Compound, Space group, Method, Remark, Result
ScIrPdGa, I-4m2, r2SCAN, -, resistivity times mean free path along worst axis 53.4 ×10⁻¹⁶ Ω m²
NdYCu2O4, P-3m1, HSE06, 4f levels left out, calculated least direct gap 3.95 eV
WCrRuPt, Pmmm, r2SCAN, -, "electrons per atom (filled shells, Pt 5d) 8.8; band centre from the Fermi level (filled shells, Pt 5d) -4.58 eV"
La5Sc4Ge4, I4/m, r2SCAN, -, volume 27.0 Å³/atom
ordered Hf3In0.75Al0.25, P4/mmm, r2SCAN, -, unscreened plasma energy of free electrons 3.20 eV; least unscreened plasma energy over polarisations 3.07 eV; lowest plasmon 14.63 eV; plasmonic quality −ε1/ε2 at 633 nm 0.33; sunlight absorbed by an opaque piece 38 %; daylight through a 10 nm film 21 %
Sr3Au4Ge4, Immm, r2SCAN, -, states at Fermi level with spin-orbit coupling 0.46 per eV per atom
SrGa2Sb2, R-3m, r2SCAN+rVV10, -, states at the Fermi level 0.017 per eV per atom
MnSn2F6, C2/c, HSE06, -, calculated band gap 4.11 eV